First-principles data

GaN, defect pair of a Ca substitutional on Ga and a Ca substitutional on Ga (CaGa–CaGa), charge -1, spin 1/2, about Cs symmetry, nucleus: Ga with 4 N at 1.94 to 1.96 Å, 3.36 Å from the atom with the most spin by HSE (remark: the isotropic part lacks core polarization) → smallest-magnitude principal value of the ⁶⁹Ga hyperfine tensor -8.10 MHz, intermediate-magnitude principal value of the ⁶⁹Ga hyperfine tensor -9.32 MHz, ⁶⁹Ga A-tensor eigenvalue of largest magnitude -9.63 MHz